Computed values

monolayer of MoS2, with one top S in 16 missing, recoil ejection of S from the surface, T = 0 K, cell area A = 1.40 nm², E_recoil = 6.603 eV, outward and ⊥ surface, outermost S bound to 3 substrate Mo atoms, single trajectory by r2SCAN molecular dynamics → magnetization integrated over the atomic spheres of the S at 8.73 fs 0.00 μ_B, magnetization integrated over the atomic spheres of the S at 19.5 fs 0.00 μ_B, magnetization integrated over the atomic spheres of the S at 34.84 fs 0.00 μ_B, magnetization integrated over the atomic spheres of the S at 54.41 fs 1.00 μ_B, magnetization integrated over the atomic spheres of the S at 84.14 fs 1.08 μ_B